## hydrogen grain-boundary diffusion along the CSL Σ5 (210)[001] symmetric tilt boundary in face-centred cubic aluminum
DFT (r2SCAN) results
remark: this method missed its lab check
energy of substitutional H relative to the lowest-energy H configuration there: 0.23 eV
energy of the H interstitial relative to the lowest-energy H configuration there: 0.00 eV

## H diffusion along the coincidence interface between Mo (110) and Ru (0001), matched at 15:16 surface cells, rotated by 24.7°, Ru strained by 3% and 0.9%
RPBE results
remark: the same calculation in r2SCAN missed its lab check; an idealized interface
energy of substitutional H relative to the lowest-energy H configuration there: 1.31 eV
energy of the H interstitial relative to the lowest-energy H configuration there: 0.00 eV